Calculated properties

Cd4HgS4Te [Imm2] by r²SCAN (remark: without LO-TO splitting) -> top optical phonon 274 cm-1
CoAgSn6 [R-3] by HSE (remark: without LO-TO splitting) -> top optical phonon 262 cm-1
Ba₂PtHgN [#123] by MACE-MPA-0 (machine-learned potential) (remark: without LO-TO splitting) -> top optical phonon 673 cm-1
CsGeF₃ [#161] by SevenNet-0 (machine-learned potential) (remark: without LO-TO splitting) -> top optical phonon 433 cm-1
Cd₅ZnSe₅Te [#143] by PET-OMat-S (machine-learned potential) (remark: without LO-TO splitting) -> top optical phonon 186 cm-1
Sr₂Y₂O₅ [#123] by SevenNet-l3i5+D3(BJ) (machine-learned potential) (remark: without LO-TO splitting) -> top optical phonon 686 cm-1
In3GaO [Pm-3m] by MACE-MPA-0 (machine-learned potential) (remark: without LO-TO splitting) -> top optical phonon 190 cm-1
Al₇PAs₂Sb₄ [#160] by PET-OMAD-S (machine-learned potential) (remark: without LO-TO splitting) -> top optical phonon 412 cm-1